DFT results

harmonic transition-state theory on r2SCAN+rVV10//rev-vdW-DF2 gives the reaction H2O* → OH* + H* on Mo(321) precovered with 2.7 CH2CHCH2 per nm² (1.11 nm² cell) (remark: the same calculation in rev-vdW-DF2 missed its lab check on clean surfaces' barriers) a log10 kb (s⁻¹ per site, unit coverages) at 300 °C of -4.8. harmonic transition-state theory on RPBE//rev-vdW-DF2 predicts that N2O(ads) → NO(ads) + N(ads) on Ru(0001) with 2.9 nm⁻² of preadsorbed trimethylenemethane (1.02 nm² cell, tmm: trimethylenemethane) has a log10 kb (s⁻¹ per site, unit coverages) at 300 °C of -6.6 and a log10 of the reactive sticking probability at 300 °C, assuming no blocking by the layer of -9.9. harmonic transition-state theory on r2SCAN+rVV10//rev-vdW-DF2 gives acac loss from adsorbed SiCl3OC(CH3)(CHC(CH3)(O)), giving acac* + SiCl3*, on Co/Si-terminated CoSi2(110) (acac: acetylacetonate) (remark: the same calculation in rev-vdW-DF2 missed its lab check on barriers; only an estimate, as no saddle converged) a log10 kb (s⁻¹ per site, unit coverages) at 300 °C of 2.6 and a base-10 logarithm of the reactive sticking coefficient at 300 °C of 0.0. harmonic transition-state theory on optB88-vdW//rev-vdW-DF2 gives the reaction CNH* → NH* + C* on Al/Co-terminated CoAl(110) (remark: the same calculation in rev-vdW-DF2 missed its lab check on barriers) a log10 kb (s⁻¹ per site, unit coverages) at 300 °C of -0.1. harmonic transition-state theory on rev-vdW-DF2 gives the reaction Al(CH3)3* → Al(CH3)2* + CH3* on Al-terminated RuAl(100) precovered with 2.5 acac per nm² (1.61 nm² cell, acac: acetylacetonate) (remark: this method missed its lab check on clean surfaces' barriers) a log10 kb (s⁻¹ per site, unit coverages) at 300 °C of 1.6. harmonic transition-state theory on rev-vdW-DF2 predicts that the elementary step AlH2* + NiCl2* → AlH2Cl* + NiCl* on Al-terminated NiAl(100) (remark: this method missed its lab check on barriers; a lower minimum than the products' lies just after the saddle) has a log10 kb (s⁻¹ per site, unit coverages) at 300 °C of 9.1. harmonic transition-state theory on optB88-vdW//rev-vdW-DF2 gives the reaction Rh(cyclo[CCH2CH2CHCHCH2CH2CH])(EtCp)* → Rh(EtCp)* + cyclo[CCH2CH2CHCHCH2CH2CH]* on Rh(100) (remark: the same calculation in rev-vdW-DF2 missed its lab check on barriers; a much lower path may exist; DFT didn't follow the whole path; the saddle is mainly another motion than the bond's breaking) a log10 kb (s⁻¹ per site, unit coverages) at 300 °C of -3.2. harmonic transition-state theory on RPBE//rev-vdW-DF2 gives the reaction Ti(cyclo[CCHCHCHCH])(CH3)2(Cp)* → Ti(CH3)2(Cp)* + cyclo[CCHCHCHCH]* on Si/Ti-terminated Ti5Si3(0001) (remark: the program warned about an electronic state) a log10 kb (s⁻¹ per site, unit coverages) at 300 °C of -9.9. harmonic transition-state theory on optB88-vdW//rev-vdW-DF2 gives the reaction cyclo[C(CH2CH3)(SiH3)CHCHCHCH]* → (EtCp)* + SiH3* on Ni/Si-terminated NiSi(010) (axes b < a < c) (remark: the same calculation in rev-vdW-DF2 missed its lab check on barriers; a pose with a barely broken bond is lower) a log10 kb (s⁻¹ per site, unit coverages) at 300 °C of -0.5. harmonic transition-state theory on RPBE//rev-vdW-DF2 predicts that dissociation of adsorbed SiH3Cl into SiH2Cl* and H* on the Ru/Si-terminated (110) surface of CsCl-type RuSi at a Cl precoverage of 7.2 nm⁻² (in-plane cell area 0.97 nm²) (remark: the surface itself rearranges; the layer rearranges into a higher form than its reference, and a lower one may exist) has a log10 kb (s⁻¹ per site, unit coverages) at 300 °C of 8.9 and a log10 of the reactive sticking probability at 300 °C, assuming no blocking by the layer of -10.4. harmonic transition-state theory on rev-vdW-DF2 predicts that the SiHCl3* → SiHCl2* + Cl* step on Si-terminated Mo3Si(110) at a N(CH3)2 precoverage of 3.7 nm⁻² (in-plane cell area 1.35 nm²) (remark: this method missed its lab check on clean surfaces' barriers; the layer rearranges into a higher form than its reference, and a lower one may exist; the barrier may be too high, as the path starts above the reactants' lowest state; the search may have missed a lower arrangement of the layer; a lower path may have been missed; DFT didn't follow the whole path) has a log10 kb (s⁻¹ per site, unit coverages) at 300 °C of -5.7. harmonic transition-state theory on RPBE//rev-vdW-DF2 predicts that the reaction Ir(C2H4)2(Cp)* → Ir(C2H4)2* + (Cp)* on Ir(100) (remark: a bond is so stretched that an adsorbate may be little more than its pieces; DFT didn't follow the whole path) has a log10 kb (s⁻¹ per site, unit coverages) at 300 °C of -18.7. harmonic transition-state theory on rev-vdW-DF2 gives the reaction Si2H6* → 2 SiH3* on Si-terminated IrSi(011) (axes b < a < c) precovered with 4.4 PF3 per nm² (in-plane cell area 1.57 nm²) (remark: this method missed its lab check on clean surfaces' barriers; an adsorbed state may be short-lived; only an estimate, as no saddle converged; further bonds break past the saddle) a log10 kb (s⁻¹ per site, unit coverages) at 300 °C of -5.4. harmonic transition-state theory on r2SCAN+rVV10//rev-vdW-DF2 predicts that the reaction Si2H6* → 2 SiH3* on Co/Si-terminated CoSi(100) precovered with 1.9 (Cp) per nm² (in-plane cell area 1.56 nm²) (remark: the same calculation in rev-vdW-DF2 missed its lab check on clean surfaces' barriers; the slab's lower magnetic state isn't used) has a log10 kb (s⁻¹ per site, unit coverages) at 300 °C of 4.0 and a log10 of the reactive sticking probability at 300 °C, assuming no blocking by the layer of 0.0. harmonic transition-state theory on rev-vdW-DF2 predicts that the reaction Si3H8* → SiH3SiHSiH3* + H* on Si-terminated MnP-type RhSi(011) (axes b < a < c) precovered with 4.4 PF3 per nm² (in-plane cell area 1.58 nm²) (remark: this method missed its lab check on clean surfaces' barriers; an adsorbed state may be short-lived) has a log10 kb (s⁻¹ per site, unit coverages) at 300 °C of 9.7. harmonic transition-state theory on RPBE//rev-vdW-DF2 gives the reaction Al(C2H5)2(hfac)* → Al(C2H5)2* + hfac* on Al/Cu-terminated θ-CuAl2(101) (hfac: hexafluoroacetylacetonate) (remark: the surface itself rearranges; the path may rise further; only an estimate, as no saddle converged) a log10 kb (s⁻¹ per site, unit coverages) at 300 °C of 8.3. harmonic transition-state theory on optB88-vdW//rev-vdW-DF2 gives the reaction SiH3Cl* → SiH3* + Cl* on Si-terminated TaSi2(10-12) precovered with 7.9 Br per nm² (1.53 nm² cell) (remark: the same calculation in rev-vdW-DF2 missed its lab check on clean surfaces' barriers; the surface itself rearranges; the layer rearranges into a lower form than its reference; an adsorbed state may be short-lived; the layer has a lower arrangement that the search missed; the layer rearranges into a higher form than its reference, and a lower one may exist; may include a further rebuilding of the surface) a log10 kb (s⁻¹ per site, unit coverages) at 300 °C of 4.4. harmonic transition-state theory on rev-vdW-DF2 predicts that the SiH2I2* → SiH2I* + I* step on Si-terminated NbSi2(10-12) at a CH3 precoverage of 7.8 nm⁻² (in-plane cell area 1.53 nm²) (remark: this method missed its lab check on clean surfaces' barriers; the surface itself rearranges; an adsorbed state may be short-lived; the saddle has no imaginary mode on a rigid slab; the layer rearranges into a higher form than its reference, and a lower one may exist; may include a further rebuilding of the surface; an earlier saddle may be higher) has a log10 kb (s⁻¹ per site, unit coverages) at 300 °C of -2.3. harmonic transition-state theory on optB88-vdW//rev-vdW-DF2 gives the reaction Si2H6* → 2 SiH3* on Ni-terminated δ-Ni2Si(100) (axes b < a < c) precovered with 5.7 Cl per nm² (in-plane cell area 1.05 nm²) (remark: the same calculation in rev-vdW-DF2 missed its lab check on clean surfaces' barriers; a lower path, on which other bonds change too, may exist) a log10 kb (s⁻¹ per site, unit coverages) at 300 °C of -6.7 and a log10 of the reactive sticking probability at 300 °C, assuming no blocking by the layer of -2.4. harmonic transition-state theory on RPBE//rev-vdW-DF2 predicts that Co(tmeda)Cl2(ads) + Si(ads) → Co(tmeda)Cl(ads) + SiCl(ads) on Co(0001) (tmeda: tetramethylethylenediamine) (remark: a pose with a barely broken bond is lower; close to its periodic image, so may depend on the cell's size; only an estimate, as no saddle converged; further bonds break past the saddle) has a log10 kb (s⁻¹ per site, unit coverages) at 300 °C of 5.9. harmonic transition-state theory on rev-vdW-DF2 predicts that SiH3CH3(ads) → CH3(ads) + SiH3(ads) on Si-terminated TiSi2(111) (C54 phase) precovered with 4.4×10¹⁴ CH3CH(CH3)O per cm² (in-plane cell area 1.36 nm²) (remark: this method missed its lab check on clean surfaces' barriers; the surface itself rearranges; the layer rearranges into a higher form than its reference, and a lower one may exist; an adsorbed state may be short-lived; the layer has a lower arrangement that the search missed; counts from the reactant's rearranged layer; the top may be too high, as its layer is in a higher form than the reactant's; the search may have missed a lower arrangement of the layer) has a log10 kb (s⁻¹ per site, unit coverages) at 300 °C of 3.4. harmonic transition-state theory on RPBE//rev-vdW-DF2 gives dissociation of adsorbed SiF3N(CH3)2 into adsorbed N(CH3)2 and SiF3 on the (110) surface of tetragonal MoSi2, Mo/Si-terminated (remark: DFT didn't follow the whole path) a log10 kb (s⁻¹ per site, unit coverages) at 300 °C of -0.9 and a base-10 logarithm of the reactive sticking coefficient at 300 °C of -15.2. harmonic transition-state theory on RPBE//rev-vdW-DF2 predicts that the SiH3OCH3* → SiH2OCH3* + H* elementary reaction on Si-terminated ZrSi2 ((021) facet, axes c < a < b) has a log10 kb (s⁻¹ per site, unit coverages) at 300 °C of 0.6 and a base-10 logarithm of the reactive sticking coefficient at 300 °C of -8.2. harmonic transition-state theory on rev-vdW-DF2 predicts that Al(CH3)3* + ZrI4* → Al(CH3)3I* + ZrI3* on the Al-terminated (110) surface of D0₂₃ ZrAl3 (remark: this method missed its lab check on barriers; an adsorbate has partly split; close to its periodic image, so may depend on the cell's size; the path's real top is probably higher; only an estimate, as no saddle converged) has a log10 kb (s⁻¹ per site, unit coverages) at 300 °C of 1.0.